DFT results

| formula | symmetry | method | real part ε_1 of the complex permittivity for 633 nm light | imaginary part of the dielectric function at 633 nm |
|---|---|---|---|---|
| Co₉TiV₂ | P4/mmm | DFT (r2SCAN) | 3.3 | 48 |